First-principles data

- Ti4Nb5In2 [C2/m]: r²SCAN shear modulus G 43.7 GPa, E 118 GPa, ν 0.35, mass per unit volume 7.35 g cm⁻³, bulk modulus −V(∂P/∂V) 133 GPa, universal anisotropy index A^U 1.3